Calculated properties

Ru-Rh-Co compound Ru2RhCo [Pmm2] | vdW-DF-C09 | electronic DOS in a window of about ±0.4 eV centered on the Fermi energy 1.209 states/eV per atom | largest atomic spin magnetic moment 1.021 μ_B